HfZrO4 [Pc], Ga on Hf's site, net spin 1 μB at charge -2 and 0 μB at charge -3 by HISS (remark: one charge is never the lowest (negative U); the same atoms are lower as another defect; such barriers missed their lab check, and real ones can be far lower) → ΔE_b for electron capture, q = -2 (classical, from potential energy curves along the configuration coordinate) 0.13 eV, Marcus activation energy for electron capture by the defect in charge state -2 0.13 eV
one Ca atom on a free-standing 1H-MoS2 sheet with an O impurity on one S site of the upper surface, at the highest point of the minimum-energy path through the sheet by r2SCAN+rVV10 → h above the central plane of the sheet -0.20 Å, Q_B(Ca) 1.25 e, Hirshfeld moment on Ca 0.00 μ_B, total spin moment M_tot 0 μ_B, minimum Ca–O distance 2.07 Å, minimum Ca–Mo distance 2.35 Å
MgF2(110), reaction Mg* + 2 F* + 2 PMe3(g) → Mg vacancy + MgF2(PMe3)2(g) at a top Mg atom (originally bonded to 5 F), 1.58 nm² cell by rev-vdW-DF2//r2SCAN+rVV10 (remark: not checked against measurements) → overall ΔE per removed atom 3.70 eV
MoOBr3 adsorbed on the Si-terminated (112) surface of tetragonal MoSi2 by detailed balance with unit sticking on r2SCAN+rVV10//rev-vdW-DF2 (remark: the same calculation in rev-vdW-DF2 missed its lab check on binding energies; some starts fell apart, so it may be short-lived) → log10 of the desorption rate constant in s⁻¹ at 200 °C -22.7, log10 of the desorption rate constant in s⁻¹ at 300 °C -15.5, log10 of the desorption rate constant in s⁻¹ at 400 °C -10.4
hydroxylated monoclinic HfO2(-111), with 2.3 terminal OH and 2.3 bridging OH per nm², band of the C-C stretch of CH bonded to two C (mixed with the bend of CH bonded to two C; the highest in wavenumber of 3 such; 2 modes per cell) at the reacting site after the step OH* + aniline → NHPh* + H2O, 1.3 nm² cell by rev-vdW-DF2 (remark: such values missed their lab check in r2SCAN+rVV10; the product may have lower forms) → intensity-weighted mean harmonic frequency 1580 cm⁻¹
quartz (SiO2) [P3221], Al on the Si site next to As on the Si site, charge 0, atom: As with 4 O at 1.64 to 1.70 Å, part of the defect by HSE06 ΔSCF on r2SCAN geometries (remark: such values missed their lab check) → ΔE_B(As 3d) relative to As_Si (q = +1) -1.27 eV
W [Im-3m], [1-11]-oriented step edge on the (110) face, unreconstructed monatomic step, vicinal (6 5 -1) surface, terrace width 14.2 Å, W atom with coordination number 8 (cutoff 3.28 Å) by PBEsol → displacement u_⊥ from the bulk lattice site (normal to the vicinal plane, positive outwards) -0.18 Å, mean bond strain with respect to the bulk crystal -2.6 %, ε_d − E_F (occupied states only) -2.25 eV
alpha-Ti [P63/mmc], Ir on Ti's site by r²SCAN (remark: the same calculation in PBEsol missed its lab check) → minimum principal component of the elastic dipole tensor (positive = expansive) -7.0 eV, intermediate eigenvalue of the elastic dipole tensor (positive for lattice expansion) -4.4 eV, maximum eigenvalue of the elastic dipole tensor P_ij (positive = expansive) 1.0 eV
vacancy-compensated Mn-doped Hf0.5Zr0.5O2 (monoclinic, P21/c) with 6.25% Mn on cation sites and 3.12% vacancies on O sites, zero external stress, random alloy modelled by one Hf15Zr15Mn2O62 SQS by r2SCAN+rVV10 (remark: not checked against measurements) → ε_∞ (mean) 4.69
Lu,Ta-codoped polar orthorhombic Hf0.5Zr0.5O2 (Pca2₁) with 3.12% Lu and 3.12% Ta on the cation sites, zero external stress, random alloy modelled by one Hf15Zr15LuTaO64 SQS by r2SCAN+rVV10 → effective coordination number of Ta 6.6, average bond length l_av of Ta 2.046 Å, effective coordination number of O 3.4, average bond length l_av of O 2.135 Å
one Al atom on a free-standing octahedral (1T) TiS2 monolayer missing one S atom from the upper face and a nearest S atom from the lower face, where the adatom comes to rest by r2SCAN+rVV10 (remark: the spin state depends on the k-mesh) → Hirshfeld moment on Al 0.05 μ_B, total spin moment M_tot 5 μ_B
amorphous phase of InGaZnO4 (3 K/ps quench), Ga atom (bonded to 5 O; to 4 O without the defect; 2.78 Å from the defect) at interstitial H (charge -1; as H on metal; nearest metals In at 1.8 Å, Ga at 2.1 Å, Ga at 2.6 Å, Ga at 2.8 Å and Ga at 2.8 Å) by r²SCAN (remark: not checked against measurements; a learned potential made the glass; usually not the lowest form at this charge; includes a lasting rearrangement of the glass; without the cell's charged background, about 0.2 eV higher per unit of positive charge; with the core hole its sign may differ) → initial-state contribution to the Ga 1s binding energy shift from the average over Ga atoms in the defect-free film -0.13 eV, initial-state ΔBE(Ga 1s) vs. the same atom without the defect -0.10 eV